First-principles data

Crystal & Theory & Remark & Result \\
\hline
marcasite-type OsSb$_{2}$(110)/tetragonal BPO$_{4}$(100) stack & r2SCAN+rVV10 with HSE06 band edges & - & valence band lineup (OsSb$_{2}$ measured from BPO$_{4}$) 6.54 eV; conduction band lineup (OsSb$_{2}$ measured from BPO$_{4}$) -2.21 eV \\
Al(111) on LaScO3(100) (orthorhombic perovskite structure) & r2SCAN+rVV10 & this method failed its lab check & separation work 1.19 J/m²; interfacial work of adhesion (bounded above by 2γ of the metal) 1.19 J/m²; equilibrium contact angle 81 degrees \\
amorphous Y0.6Zr0.4O1.7 on InGaP2 & dielectric-dependent PBE0 & a learned potential made the glass; this method failed its lab check & calculated band-gap energy of the gate insulator 5.831 eV \\
film of crystalline HfMoC$_{2}$ on amorphous ZrO$_{2}$, interfacial oxygen 4.5 nm⁻² & r2SCAN with HSE06 band edges & a learned potential made the glass; doubtful & Schottky barrier Φ$_{p}$ 4.149 eV \\
cubic ZnS(110) covered by cubic HfW$_{2}$(110) & r2SCAN+rVV10 & - & minimum interfacial distance 2.34 Å; dipole potential step across the interface -0.05 eV \\
SnSe on MoS2 & r2SCAN+rVV10 with HSE06 band edges & this method failed a lab check: barrier for holes & valence band lineup (MoS$_{2}$ measured from SnSe) -1.372 eV \\
Ba$_{0.5}$Pb$_{0.5}$HfO$_{3}$–YIn$_{0.5}$Lu$_{0.5}$O$_{3}$ heterointerface on a (001) PbSnO$_{3}$ substrate & a dielectric-dependent hybrid + spin-orbit coupling & - & valence band lineup (Ba$_{0.5}$Pb$_{0.5}$HfO$_{3}$ measured from YIn$_{0.5}$Lu$_{0.5}$O$_{3}$) 0.101 eV; calculated energy gap of Ba$_{0.5}$Pb$_{0.5}$HfO$_{3}$ 4.044 eV; calculated energy gap of YIn$_{0.5}$Lu$_{0.5}$O$_{3}$ 5.752 eV \\
Co$_{2}$B/ZnO(10-10) metal-semiconductor junction & r2SCAN with HSE06 band edges & this method failed its lab check & Schottky barrier Φ$_{n}$ -0.07 eV; Schottky barrier Φ$_{p}$ 2.57 eV \\
Ta(110)–YOF(0001) interface & r2SCAN+rVV10 & this method failed a lab check: a work of adhesion's change between two substrates & separation work 0.62 J/m²; interfacial work of adhesion (bounded above by 2γ of the metal) 0.62 J/m²; equilibrium contact angle 142 degrees \\
Mo$_{3}$Ga/GaN(10-10) metal-semiconductor junction & r²SCAN & - & specific interface energy γ$_{i}$ 2.09 J/m² \\
orthorhombic Pd$_{7}$Se$_{4}$(010) covered by orthorhombic Ti$_{3}$B$_{4}$(001) & r2SCAN+rVV10 & - & ideal work of separation (W$_{sep}$) 3.58 J/m²; minimum interfacial distance 2.30 Å; work function difference (Ti$_{3}$B$_{4}$ minus Pd$_{7}$Se$_{4}$) -1.05 eV \\
tetragonal CdZnTe$_{2}$(112) [zincblende (110)]/chalcopyrite AgGaTe$_{2}$(110) stack, lattice match 2 & r2SCAN+rVV10 & not checked against measurements & valence band lineup (CdZnTe$_{2}$ measured from AgGaTe$_{2}$) -0.24 eV; conduction band lineup (CdZnTe$_{2}$ measured from AgGaTe$_{2}$) 0.27 eV \\